Simulation summary

crystal	case	theory	remark	Bader atomic charge q(I) in the electronic ground state [e]	Bader charge on core-ionised I, counting the hole's positive charge [e]	adsorbate Bader electron gain in the core-hole state (overstates charge transfer)
bare Cu<sub>2</sub>O (111) substrate	I atom (bonded to Cu of the surface) of reacted SiH2I2 (split into H2ISi (on Cu and O) and I (on Cu)), coverage 0.81 per nm²	r2SCAN on r2SCAN+rVV10 geometries	another termination may be more stable; the surface is metastable, as it has a lower form; includes a rearrangement of the slab; other products may be lower	-0.41	0.13	0.39